Q: What does DFT-PBE give for ordered Hf0.25Zr0.25Ti0.5O2 [C222] (+3% uniaxial strain along [010])?
A: The V/N is 13.2 Å^3/atom.

Task: estimate the PET-MAD-S 1.6 (machine-learned potential) result for Ba2HfS4 [I4/mmm] (+1.5% biaxial strain in the (100) plane).
Answer: V/N 28.2 Å^3/atom